Q: What does r2SCAN give for Ir₂Ag₃ (space group R3̄m)?
A: The density is 14.89 g/cm³, the mean distance to the nearest neighbour is 2.760 Å, the lattice constant a is 2.760 Å, the lattice constant c is 35.90 Å and the mean distance from the Ir site to its 12 nearest neighbours is 2.814 Å.

Q: What does r²SCAN+rVV10 give for Mo₄S₃ (space group R3̄m)?
A: The density is 7.181 g/cm³, the mean distance to the nearest neighbour is 2.428 Å, the lattice constant a is 3.110 Å, the lattice constant c is 39.76 Å and the mean distance from the Mo site to its first shell of neighbours is 2.467 Å.